First-principles data

| compound | case | functional | remark | result |
|---|---|---|---|---|
| gaseous RuCl(OH)⁻ | quartet, anion of: chloro(hydroxo)ruthenium | ωB97X-D3(BJ) | - | zero-point vibrational energy 0.341 eV |
| gaseous RhI4⁺ | triplet, rearranged, cation of: rhodium tetraiodide | ωB97X-D3(BJ) | a ground state's spin is unsure | zero-point vibrational energy 0.074 eV; lowest harmonic vibrational frequency 31 1/cm; highest ν_harm 272 1/cm |
| gaseous RuH2(PF3)4⁺ | doublet, cation of: dihydridotetrakis(trifluorophosphine)ruthenium | ωB97X-D3(BJ) | - | zero-point vibrational energy 1.656 eV |
| gaseous AsOF⁻ | doublet, anion of: fluorooxoarsenic | ωB97X-D3(BJ) | - | zero-point vibrational energy 0.106 eV |
| gaseous HNSi⁻ | doublet, anion of: iminosilylene | ωB97X-D3(BJ) | more diffuse functions might bind the anion more; the ion is at best metastable | zero-point vibrational energy 0.319 eV |
| gaseous HfF4(CO)⁺ | doublet, in loosely held pieces, cation of: carbonyltetrafluorohafnium | ωB97X-D3(BJ) | DFT may falsely share the charge between the ion's pieces | zero-point vibrational energy 0.394 eV; lowest harmonic vibrational frequency 20 1/cm; highest ν_harm 2184 1/cm |
| gaseous ScCl2(NHMe) | name: dichloro(methylamido)scandium | ωB97X-D3(BJ) | - | zero-point vibrational energy 1.532 eV |
| gaseous CHCl | name: chloromethylene | ωB97X-D3(BJ) | a ground state's spin is unsure | zero-point vibrational energy 0.306 eV |